We ran DFT (PBEsol) on CuNiCo (P3m1) and found that its ΔE_f is 0.06 eV per atom.